hydroxyl-terminated α-Al₂O₃(0001) at a bridging OH coverage of 15.3 nm⁻², N atom (in a molecule with no bond to the surface; bonded to 2 C and Ta; N-C 1.45 Å, N-Ta 1.98 Å) of intact adsorbed Ta(NMe2)5, adsorption density 0.73 nm⁻² / PBEsol ΔSCF on r2SCAN+rVV10 geometries (remark: its lab check passed, but had no case like this) / N 1s binding energy (referenced to the vacuum level of the adsorbate-free surface, calibrated to one measured line): 402.84 eV
dissociation of adsorbed CH₃OH into adsorbed CH₂OH and H on Cl-precovered Ru(0001) (5.9 Cl atoms per nm²), 1.02 nm² surface supercell / r2SCAN+rVV10//rev-vdW-DF2 (remark: the same calculation in rev-vdW-DF2 missed its lab check on clean surfaces' barriers) / ETS − EIS, with the adsorbed reactant as initial state: 0.94 eV / reverse barrier height, Eb,rev, from products at infinite separation on the surface: 0.71 eV / change in transition-state energy from the clean surface, with both energies relative to the gas: 0.14 eV
amorphous InGaZnO_x (In/Ga/Zn molar ratio 5/1/6), Zn atom (bonded to 4 O at 1.97 to 2.01 Å), quenched structure 6, no defects / HSE06 on r2SCAN geometries (remark: such values missed their lab check; a learned potential made the glass) / zinc-67 quadrupolar coupling C_Q: 14.8 MHz
HCHO* dissociation to HCO* + H* on the Ti₅Si₃(0001) surface exposing both Si and Ti / harmonic transition-state theory on optB88-vdW//rev-vdW-DF2 (remark: the same calculation in rev-vdW-DF2 missed its lab check on barriers; the program warned about an electronic state) / log10 of the rate constant of the forward reaction in s⁻¹ at 200 °C: 5.2 / log10 of the rate constant of the forward reaction in s⁻¹ at 300 °C: 6.6 / log10 of the rate constant of the forward reaction in s⁻¹ at 400 °C: 7.5 / lg(k_rev/s⁻¹) at 300 °C, site-normalised, unit coverages: -4.0 / log10 γ at 300 °C, γ = reaction probability per gas-surface collision: 0.0
MoS₂ (6 layers) in stacking configuration AbA→BcB→CaC→AbA→BcB→AbA, stacking sequence read from the bottom up, capital letters denote anions / rev-vdW-DF2 (remark: not checked against measurements) / mean electrostatic potential at the atomic positions in layer 2 referenced to that in layer 1 (bottom layer counted first): -53.1 mV / mean electrostatic potential at the atomic positions in layer 3 referenced to that in layer 2 (bottom layer counted first): -63.2 mV / mean electrostatic potential at the atomic positions in layer 4 referenced to that in layer 3 (bottom layer counted first): -63.4 mV / mean electrostatic potential at the atomic positions in layer 5 referenced to that in layer 4 (bottom layer counted first): -61.7 mV / mean electrostatic potential at the atomic positions in layer 6 referenced to that in layer 5 (bottom layer counted first): 51.3 mV
bare Pt(111) surface, reaction AlMe2* → AlMe* + Me* (further dissociation; following AlMe3 → AlMe2* + Me*; the grafted Al is bonded to three Pt of the surface), surface cell area 1.07 nm² / rev-vdW-DF2//r2SCAN+rVV10 (remark: not checked against measurements; a ligand had already left the adsorbed group, unlike in the equation; its electronic state is in doubt; the starting fragment isn't quite the equation's; the starting surface has a lower form) / Ea (relative to the path's starting point): 1.44 eV / reverse activation energy: 0.56 eV
Al(C₂H₅)₂Cl adsorbed on the Al/Cu-terminated (001) surface of η2-CuAl, indexed with b < c < a / detailed balance with unit sticking on RPBE//rev-vdW-DF2 (remark: the same calculation in rev-vdW-DF2 missed its lab check on binding energies) / base-10 logarithm of the desorption rate constant in s⁻¹ at 200 °C: 11.1 / base-10 logarithm of the desorption rate constant in s⁻¹ at 300 °C: 12.2 / base-10 logarithm of the desorption rate constant in s⁻¹ at 400 °C: 13.0
CH₃O(ads) on CH₂CHCH₂-precovered Ir(111) with a CH₂CHCH₂ areal density of 2.9 × 10^14 cm⁻², 1.03 nm² surface supercell / rev-vdW-DF2 / total net Bader charge summed over the adsorbate atoms: -0.44 e / work function shift upon adsorption: 0.15 eV / maximum harmonic vibrational wavenumber of the adsorbate: 2915 cm^-1
Si₂CN₄ [No. 41], Co_C defect / r2SCAN with HSE06 band edges (remark: less sure for a partly filled d or f shell; the host's gap may be too narrow; this method missed its lab check) / transition level ε(+/0) measured from the VBM: 1.14 eV / transition level ε(+/0) measured down from the CBM: 4.64 eV / transition level ε(0/−) measured from the VBM: 3.12 eV / transition level ε(0/−) measured down from the CBM: 2.65 eV / transition level ε(−/2−) measured from the VBM: 3.48 eV / transition level ε(−/2−) measured down from the CBM: 2.29 eV
a shorted capacitor of polar (Pca21) ZrO2 (001) between Mo(110) electrodes, 8 cation planes thick, bcc Mo strained to fit the film, abrupt single-domain model, polarization counted from cubic fluorite, with 1 O added for each outermost cation at its top interface, polarized toward the top interface / RPBE on r2SCAN+rVV10 geometries (remark: not checked against measurements) / ΔΦBn (top interface, vs. stoichiometric interface): 0.03 eV
reaction ZrCl₄* → ZrCl₃* + Cl* on Al-terminated D023-ZrAl₃(110) / harmonic transition-state theory on rev-vdW-DF2 (remark: this method missed its lab check on barriers) / log10 of the rate constant of the forward reaction in s⁻¹ at 200 °C: 3.2 / log10 of the rate constant of the forward reaction in s⁻¹ at 300 °C: 5.0 / log10 of the rate constant of the forward reaction in s⁻¹ at 400 °C: 6.2 / lg(k_rev/s⁻¹) at 300 °C, site-normalised, unit coverages: 8.4 / log10 γ at 300 °C, γ = reaction probability per gas-surface collision: 0.0
4H-SiC(0001) surface with every top-layer Si capped by one H, after 9.2 H per nm² are exchanged for Cl, surface unit cell of 0.98 nm² / HSE06//r2SCAN+rVV10 (remark: a rebuilt layer, which a real surface needn't reach; on the hexagonally stacked one of this polytype's two terraces; r2SCAN+rVV10 missed its lab check on level shifts) / Ev of the slab's upper half relative to E_vac: -7.42 eV / conduction band edge of the slab's upper half on the absolute (vacuum) scale: -4.19 eV